According to HSE06 on r2SCAN geometries, W diffusion by exchange with a vacancy in tantalum(III) nitride (space group P$\bar{6}$2m, No. 189) (on Ta's site, paired with a vacancy of Ta) (remark: not checked against measurements; a lower path may be missing; a hybrid on so coarse a k-mesh is unreliable in a metal; activation energies built on it missed their lab check) has a barrier to migration parallel to the (001) plane of 4.57 eV.